formula & space group & case & theory & remark & net spin magnetic moment per cell [μB] & highest spin magnetic moment among all atomic sites [μB] \\
\hline
BaSrF2ClI & Pm & Te substituting for Cl (9-fold site), 12.5% Te & DFT (PBEsol) & - & 1 & 0.517 \\
beta-GaAlO3 & C2/m & Pb substituting for Ga, 25% Pb & vdW-DF-cx & doubtful: the moment doesn't fit the electron count, so bands are partly filled on this k-mesh & 0.682 & 0.175 \\